DFT results

1. hexagonal Ru$_3$Ni$_3$GeSi$_2$ [P$\bar{6}$2m]: OFR2 theoretical E$_g$ 0.0 eV
2. Pb3Sn3S4Se2 [P-1], Al substituting for Sn (next to 3 S and 3 Se), 1 in 9: r²SCAN (remark: doubtful: the cells may differ in a second way, such as a distortion that only some of them made, so their differences needn't come from the stated change) theoretical maximum bandgap in the neighbourhood of the Fermi energy 0.730 eV
3. tetragonal Pt$_2$Ni$_3$ [I4/mmm]: PET-OMat-S (machine-learned potential) atomic volume 13 Å³ per atom
4. Y$_8$RuCu$_2$, thin (110)-oriented layer, approximately 10 Å thick, indexed in the ordered unit cell, with Gd on the outermost Y sites: r²SCAN DOS near E$_F$ (about ±0.2 eV) 0.898 states/eV per atom, spin polarization P close to the Fermi level 8.26 %, max. atomic spin moment m$_s$ 7.273 Bohr magnetons